Simulation summary

crystal; case; theory; average length of the stretching bonds [Å]
hydroxylated (101) face of α-cristobalite SiO2 with 4.9 OH nm⁻² present as single silanols; band of the O-H stretch of hydrogen-bonded OH bonded to Si (one mode per cell) at the reacting site before the step O-MoCl4* + N2H4 → O-MoCl3(NHNH2)* + HCl (earlier: MoCl5 binds at O-H and loses Cl as HCl), 1.6 nm² supercell; rev-vdW-DF2; 0.981